Calculated properties

Crystal; Space group; System; Method; Remark; Result
β-Si3N4(0001) with 6.0 NH2 and 6.0 NH per nm²; -; "B atom (in B2H5; bonded to 3 H and B, and to N of the surface; one of 2 alike) of the adsorbed product of the step N-H* + B2H6 → N-B2H5* + H2, coverage 0.67 per nm²"; PBEsol ΔSCF on r2SCAN+rVV10 geometries; "not checked against measurements; the product may have lower forms"; B 1s binding energy minus that of B bonded to 4 H and B in gaseous B₂H₆ -3.18 eV
silicon (Si); -; pair made of the oxygen interstitial and a substitutional boron atom (Oᵢ–B_Si), charge -1, atom: B with 4 Si at 2.03 to 2.09 Å, part of the defect; r2SCAN ΔSCF; "such values missed their lab check, which had only other elements; one k-point can split like atoms by about 0.3 eV"; "ΔEB(B 1s) relative to B_Si (q = -1) -0.27 eV; B 1s initial-state CLS vs. B_Si (q = -1) -0.32 eV; final-state contribution to the B 1s core-level shift relative to B on the Si site in charge state -1 0.05 eV"
α-cristobalite SiO2(101) with 2.4 OSiMe3 and 2.4 OH per nm²; -; B atom (bonded to 3 F, and to O of the surface) of intact adsorbed BF3, coverage 0.61 per nm²; r2SCAN ΔSCF on r2SCAN+rVV10 geometries; "not checked against measurements; one of several forms of this termination"; "ΔEB(B 1s) relative to B bound to 3 F in BF₃(g) -2.90 eV; B 1s BE shift, initial-state part (reference: B bonded to 3 F in gas-phase BF₃) -1.06 eV; electronic relaxation part of the boron 1s XPS shift, referenced to B attached to 3 F in BF₃ vapour -1.84 eV"
bare Rh(111) surface; -; B atom (bonded to 3 H, and to 3 Rh of the surface) of intact adsorbed BH3, at a coverage of 1.01/nm²; PBEsol ΔSCF on r2SCAN+rVV10 geometries; not checked against measurements; EB(B 1s) + Φ(adsorbate-free surface) − EB(B 1s of B bonded to 3 H in gas-phase BH₃) -3.82 eV
4H-silicon carbide; P6₃mc; pair made of a nitrogen-for-carbon substitution and a boron-for-silicon substitution (N_C–B_Si), 4H polytype, charge 0, on the Si site with 4 C at 1.89 to 1.90 Å and the C site with 4 Si at 1.88 to 1.90 Å, atom: B with 3 C at 1.66 Å, part of the defect; r2SCAN ΔSCF; such values missed their lab check, which had only other elements; "ΔEB(B 1s) relative to B_Si (q = -1) 1.13 eV; B 1s initial-state CLS vs. B_Si (q = -1) 1.00 eV; final-state contribution to the B 1s core-level shift relative to B on the Si site in charge state -1 0.13 eV"
bare Ir(111); -; "B atom (in B2H3; bonded to 2 H and B, and to 2 Ir of the surface; one of 2 alike) of reacted B2H6 (split into B2H3 (on Ir) and 3 × H (on Ir)), coverage 0.98 per nm²"; PBEsol ΔSCF on r2SCAN+rVV10 geometries; "not checked against measurements; other products may be lower"; vacuum-referenced B 1s binding-energy shift (work function of the adsorbate-free surface added) vs. gas-phase B₂H₆ (B bonded to 4 H and B) -2.44 eV
adsorbate-free (111) surface of CoSi₂ with Si/Co/Si as its top three atomic layers; -; B atom (bonded to 3 Cl, and to Co of the surface) of intact adsorbed BCl3, at a coverage of 0.91/nm²; PBEsol ΔSCF on r2SCAN+rVV10 geometries; "not checked against measurements; at best metastable, as a reacted form is lower"; EB(B 1s) + Φ(adsorbate-free surface) − EB(B 1s of B bonded to 3 Cl in gas-phase BCl₃) -2.71 eV
adsorbate-free cubic-phase TaN(100) with structural distortion; -; "B atom (in B2H6; bonded to 4 H, and to Ta of the surface) of reacted B2H6 (rearranged), at a coverage of 0.65/nm²"; PBEsol ΔSCF on r2SCAN+rVV10 geometries; "not checked against measurements; the thin slab distorts; the surface is metastable, as it has a lower form; the slab is probably too thin, so it may be 0.4 eV off; other products may be lower"; vacuum-referenced B 1s binding-energy shift (work function of the adsorbate-free surface added) vs. gas-phase B₂H₆ (B bonded to 4 H and B) -3.85 eV
bare (110) face of NiAl; -; B atom (bonded to 3 Cl, and to Ni of the surface) of intact adsorbed BCl3, at a coverage of 1.08/nm²; RPBE ΔSCF on r2SCAN+rVV10 geometries; not checked against measurements; EB(B 1s) + Φ(adsorbate-free surface) − EB(B 1s of B bonded to 3 Cl in gas-phase BCl₃) -3.86 eV
clean NiSi(010) surface (indexed in Pnma with b as the shortest axis); -; "B atom (in B2H5; bonded to 3 H and B, and to Si and Ni of the surface) of reacted B2H6 (split into B2H5 (on Ni and Si) and H (on Si)), at a coverage of 0.89/nm²"; RPBE ΔSCF on r2SCAN+rVV10 geometries; "not checked against measurements; the thin slab distorts; the surface is metastable, as it has a lower form; other products may be lower"; vacuum-referenced B 1s binding-energy shift (work function of the adsorbate-free surface added) vs. gas-phase B₂H₆ (B bonded to 4 H and B) -2.44 eV
gallium arsenide (GaAs); -; pair made of a gallium vacancy and a boron-for-gallium substitution (V_Ga–B_Ga), charge -3, atom: B with 4 As at 2.13 to 2.19 Å, part of the defect; HSE06 ΔSCF on r2SCAN geometries; "such values missed their lab check, which had only other elements; one k-point can split like atoms by about 0.3 eV"; ΔEB(B 1s) relative to B_Ga (q = 0) -0.93 eV
(2×2)-O_hcp/Ru(0001) at θ_O = 0.25; -; B atom (bonded to 3 H, and to 3 Ru of the surface) of intact adsorbed BH3, at a coverage of 0.99/nm²; RPBE ΔSCF on r2SCAN+rVV10 geometries; "not checked against measurements; at best metastable, as a reacted form is lower"; EB(B 1s) + Φ(adsorbate-free surface) − EB(B 1s of B bonded to 3 H in gas-phase BH₃) -4.48 eV
c-boron nitride; -; pair made of the hydrogen interstitial and the hydrogen interstitial (Hᵢ–Hᵢ), charge 0, atom: B with 2 H at 1.09 to 1.44 Å and 3 N at 1.54 Å, 1.1 Å from the defect; r2SCAN ΔSCF; such values missed their lab check, which had only other elements; "B 1s core-level shift (CLS) referenced to the ideal bulk crystal -1.49 eV; initial-state B 1s binding-energy shift with respect to the pristine crystal -1.17 eV; screening contribution to the B 1s binding-energy shift with respect to the pristine crystal -0.32 eV"
bare (110) face of RuAl; -; B atom (bonded to 4 H and B, and to Ru of the surface) of intact adsorbed B2H6, at a coverage of 1.00/nm²; RPBE ΔSCF on r2SCAN+rVV10 geometries; "not checked against measurements; at best metastable, as a reacted form is lower"; vacuum-referenced B 1s binding-energy shift (work function of the adsorbate-free surface added) vs. gas-phase B₂H₆ (B bonded to 4 H and B) -2.36 eV
bare (101̄0) face of AlN; -; "B atom (in BCl2; bonded to 2 Cl, and to N of the surface) of reacted BCl3 (split into BCl2 (on Al and N) and Cl (on Al)), at a coverage of 1.08/nm²"; HSE06 ΔSCF on r2SCAN+rVV10 geometries; "not checked against measurements; other products may be lower; less sure, as electrons probably drifted into a level that the hole pulls down"; ΔEB(B 1s) relative to B bound to 3 Cl in BCl₃(g) -1.89 eV
bare Ge(100), with buckled dimers (p(2×2)); -; "B atom (in B2H6; bonded to 3 H, and to Ge of the surface) of reacted B2H6 (rearranged), coverage 0.78 per nm²"; r2SCAN ΔSCF on r2SCAN+rVV10 geometries; "not checked against measurements; other products may be lower"; "B 1s binding energy minus that of B bonded to 4 H and B in gaseous B₂H₆ -3.68 eV; initial-state contribution to the B 1s core-level shift relative to B bonded to 4 H and B in gas-phase B₂H₆ -0.68 eV; B 1s final-state shift vs. B with 4 H and one B as nearest neighbors in B₂H₆ vapor -3.00 eV"
clean (001) face of TiSi₂ in the C54 structure; -; B atom (bonded to 4 H and B) of intact adsorbed B2H6, at a coverage of 0.64/nm²; PBEsol ΔSCF on r2SCAN+rVV10 geometries; "not checked against measurements; the thin slab distorts; the surface is metastable, as it has a lower form; at best metastable, as a reacted form is lower; a charge-transfer final state, so the main line may lie higher"; vacuum-referenced B 1s binding-energy shift (work function of the adsorbate-free surface added) vs. gas-phase B₂H₆ (B bonded to 4 H and B) -3.55 eV
h-BN on monolayer WSe2; -; "B atom (bonded to 3 N at 1.44 Å; 5.1 Å into the h-BN from the interface) in a stack"; HSE06 ΔSCF on HSE06+D3(BJ) geometries; "atoms' shifts narrowly missed their lab check; one small model of the interface"; core-level B 1s binding-energy shift (relative to the mean line inside the h-BN) 0.00 eV
amorphous Al₂O₃ with a surface OH density of 7.2 nm⁻²; -; B atom (bonded to 3 C, and to O of the surface) of intact adsorbed BMe3, at a coverage of 0.90/nm²; r2SCAN ΔSCF on r2SCAN+rVV10 geometries; "not checked against measurements; one small patch, and a learned potential made the glass; the surface is metastable, as it has a lower form"; "core-level B 1s binding-energy shift (relative to B bonded to 3 C in gaseous BMe3) -2.09 eV; initial-state part of the B 1s shift (relative to B bonded to 3 C in gaseous BMe3) -0.71 eV; final-state (screening) part of the B 1s shift (relative to B bonded to 3 C in gaseous BMe3) -1.38 eV"
bare Cu(111) surface; -; B atom (bonded to 3 Br, and to 3 Cu of the surface) of intact adsorbed BBr3, at a coverage of 1.14/nm²; RPBE ΔSCF on r2SCAN+rVV10 geometries; "not checked against measurements; at best metastable, as a reacted form is lower"; EB(B 1s) + Φ(adsorbate-free surface) − EB(B 1s of B bonded to 3 Br in gas-phase BBr₃) -3.06 eV
orthorhombic disilicon dinitride oxide (Si₂N₂O); Cmc2₁; pair made of an oxygen vacancy and a boron-for-silicon substitution (V_O–B_Si), charge +1, atom: B with 3 N at 1.47 to 1.48 Å, part of the defect; HSE06 ΔSCF on r2SCAN geometries; such values missed their lab check, which had only other elements; ΔEB(B 1s) relative to B_Si (q = -1) 0.82 eV
bare Co(0001) surface; -; "B atom (in BCl; bonded to Cl, and to 3 Co of the surface) of reacted BCl3 (split into BCl (on Co) and 2 × Cl (on Co)), at a coverage of 1.19/nm²"; r2SCAN ΔSCF on r2SCAN+rVV10 geometries; "not checked against measurements; other products may be lower"; "EB(B 1s) + Φ(adsorbate-free surface) − EB(B 1s of B bonded to 3 Cl in gas-phase BCl₃) -5.90 eV; B 1s binding-energy shift excluding final-state relaxation, with the pre-adsorption surface work function added (reference: B bonded to 3 Cl in gas-phase BCl₃) -1.99 eV; relaxation contribution to the B 1s chemical shift relative to B bonded to 3 Cl in the free BCl₃ molecule, after addition of the adsorbate-free substrate's work function -3.91 eV"
diamond (carbon); -; boron interstitial (Bᵢ), charge +1, atom: B with 3 C at 1.32 to 1.46 Å, part of the defect; PBEsol ΔSCF on r2SCAN geometries; "such values missed their lab check, which had only other elements; less sure, as charge may have moved towards the hole"; ΔEB(B 1s) relative to B_C (q = -1) 3.61 eV
bare Mo(110); -; "B atom (in B2H5; bonded to 3 H and B, and to 2 Mo of the surface) of reacted B2H6 (split into B2H5 (on Mo) and H (on Mo)), coverage 0.89 per nm²"; r2SCAN ΔSCF on r2SCAN+rVV10 geometries; "not checked against measurements; other products may be lower"; "vacuum-referenced B 1s binding-energy shift (work function of the adsorbate-free surface added) vs. gas-phase B₂H₆ (B bonded to 4 H and B) -3.55 eV; initial-state part of the B 1s XPS chemical shift relative to boron with 4 H and one B as bonded neighbors in B₂H₆ vapor (work function of the surface before adsorption added) 0.13 eV; core-hole screening contribution to the B 1s XPS shift from B coordinated to 4 H and B in B₂H₆ vapor with the pre-adsorption surface work function added -3.68 eV"